crystal; symmetry; case; theory; remark; net magnetic moment [μB/atom]
Co3Zn4; R-3m, #166; on the lattice of Ir3Zn4; r2SCAN+rVV10; doubtful: a control may not isolate what it is meant to, or may not be quite as described; 0.69
VMoS2Se2; R3m; -; r2SCAN+D3(BJ); -; 0.15